DFT results

formula; symmetry; method; result
Fr2GeAs2; Ibam; r2SCAN+rVV10; "electrons per atom (filled shells, Ge 4s) 1.3; band centre from the valence band top (filled shells, Ge 4s) -9.05 eV; electrons per atom (filled shells, Ge 4p) 2.5; electrons per atom (filled shells, As 4s) 1.7; band centre from the valence band top (filled shells, As 4s) -9.93 eV; electrons per atom (filled shells, As 4p) 4.0"
AgVP2O7; P21/c; r2SCAN+U; "electrons per atom (filled shells, Ag 4d) 9.9; band centre from the valence band top (filled shells, Ag 4d) -1.74 eV; electrons per atom (filled shells, V 3d) 3.0; band centre from the valence band top (filled shells, V 3d) -2.27 eV; electrons per atom (filled shells, P 3p) 1.1; band centre from the valence band top (filled shells, P 3p) -7.01 eV"
Sc₈SbAs₃Te₄; R3̄m; DFT-r2SCAN; "electrons per atom (filled shells, As 4s) 1.6; band centre from the Fermi level (filled shells, As 4s) -11.56 eV; electrons per atom (filled shells, As 4p) 4.1; band centre from the Fermi level (filled shells, As 4p) -3.48 eV; electrons per atom (filled shells, Te 5s) 1.7; band centre from the Fermi level (filled shells, Te 5s) -12.39 eV"
RbTl₂PaTe₄; P2/m; r2SCAN+rVV10; "electrons per atom (filled shells, Rb 4p) 6.0; band centre from the valence band top (filled shells, Rb 4p) -11.08 eV; electrons per atom (filled shells, Tl 6s) 1.9; band centre from the valence band top (filled shells, Tl 6s) -5.14 eV; electrons per atom (filled shells, Tl 6p) 1.1; electrons per atom (filled shells, Pa 6d) 2.9"
SrMg₆Zn₃; P2₁/m; DFT-r2SCAN; "electrons per atom (filled shells, Zn 3d) 10; band centre from the Fermi level (filled shells, Zn 3d) -7.48 eV"
LaMg₅P₄; P3̄m1; DFT-r2SCAN; "electrons per atom (filled shells, La 5d) 2.3; electrons per atom (filled shells, La 4f) 0.2; band centre from the Fermi level (filled shells, La 4f) -2.67 eV; electrons per atom (filled shells, P 3p) 4.8; band centre from the Fermi level (filled shells, P 3p) -3.73 eV"
KNiPuS₃; Cmcm; DFT-r2SCAN; "electrons per atom (filled shells, K 3p) 6.0; band centre from the valence band top (filled shells, K 3p) -14.10 eV; electrons per atom (filled shells, Ni 3d) 8.6; band centre from the valence band top (filled shells, Ni 3d) -2.09 eV; electrons per atom (filled shells, Pu 6d) 2.5; electrons per atom (filled shells, Pu 5f) 5.2"
LaMgNiGa₂; Imm2; DFT-r2SCAN; "electrons per atom (filled shells, Ga 4s) 1.2; band centre from the Fermi level (filled shells, Ga 4s) -6.23 eV; electrons per atom (filled shells, Ga 4p) 2.5; band centre from the Fermi level (filled shells, Ga 4p) -2.32 eV"
MnCuAu₄; P4/mmm; DFT-r2SCAN; "electrons per atom (filled shells, Mn 3d) 5.5; band centre from the Fermi level (filled shells, Mn 3d) -3.39 eV; electrons per atom (filled shells, Cu 3d) 9.8; band centre from the Fermi level (filled shells, Cu 3d) -2.40 eV; electrons per atom (filled shells, Au 5d) 9.7; band centre from the Fermi level (filled shells, Au 5d) -4.64 eV"
Ti4C2AsTe; P-6m2; DFT-r2SCAN; "electrons per atom (filled shells, Ti 3d) 2.9; band centre from the Fermi level (filled shells, Ti 3d) -2.52 eV; electrons per atom (filled shells, C 2p) 3.4; band centre from the Fermi level (filled shells, C 2p) -3.32 eV; electrons per atom (filled shells, As 4s) 1.6; band centre from the Fermi level (filled shells, As 4s) -11.01 eV"
CoNi₂Bi₂S₂; C2/m; DFT-r2SCAN; "electrons per atom (filled shells, Co 3d) 7.8; band centre from the Fermi level (filled shells, Co 3d) -2.21 eV; electrons per atom (filled shells, Ni 3d) 8.8; band centre from the Fermi level (filled shells, Ni 3d) -2.32 eV; electrons per atom (filled shells, Bi 6s) 1.9; band centre from the Fermi level (filled shells, Bi 6s) -11.41 eV"
LiPtF₆; R3̄; DFT-r2SCAN; "electrons per atom (filled shells, Pt 5d) 7.0; band centre from the Fermi level (filled shells, Pt 5d) -4.39 eV; electrons per atom (filled shells, F 2p) 5.5; band centre from the Fermi level (filled shells, F 2p) -3.25 eV"